{"compound": "PbO", "system": "sheet, -1.5% uniaxial strain in its plane, at right angles to a shortest lattice vector", "method": "PBEsol", "ionization energy [eV]": 4.70}
{"compound": "SnSi3O8", "space_group": "P2/m", "system": "+1.5% uniaxial strain along [001]", "method": "PBEsol", "electron effective mass m* [m_e]": 0.41}